First-principles data

Calculations on Li2NbBiO6 [R3] (+1.2% biaxial strain in the (0001) plane) with DFT-PBE yield an ε<sub>⊥</sub> (normal to the (0001) plane) of -0.331 %.
Calculations on Al2PSb [R3m] (-1% biaxial strain in the (0001) plane) with DFT-PBE yield an ε<sub>⊥</sub> (normal to the (0001) plane) of 0.502 %.